TlGeON in Pca2_1
functional: r²SCAN+rVV10 shifted to the HSE06 gap
direct absorption onset at α = 1 μm⁻¹: 3.60 eV
calculated energy difference ΔE (absorption onset minus band gap): 0.13 eV
direct absorption onset at α = 10 μm⁻¹: 3.71 eV
direct optical absorption coefficient α at λ = 589 nm: 0.00 per μm
ideal solar conversion efficiency of a 0.5 micron thick PV cell without phonon-assisted absorption: 0.8 %

CaFeIrGe2 in I-4m2
functional: r2SCAN
slope of ln(magnetic moment) vs. ln(volume): 0.64
bulk modulus (K): 108 GPa

GaV2O5 in P-1
functional: r²SCAN+U
electron effective mass for density of states calculations: 2.5 m_0
effective density of states at the conduction band edge at room temperature: 9.9e+19 cm⁻³
ΔE to next CB (same spin): 0.22 eV
valence-band hole effective mass: 22 m_0
m*_DOS,h: 8.9 m_0
NV (300 K): 6.7e+20 cm⁻³

Ca2NiPtO6 in P2_1/c
functional: r²SCAN+U
average QTAIM atomic volume of Ca: 11.0 Å3
average QTAIM atomic volume of Ni: 8.3 Å3
average QTAIM atomic volume of Pt: 11.3 Å3
average QTAIM atomic volume of O: 11.9 Å3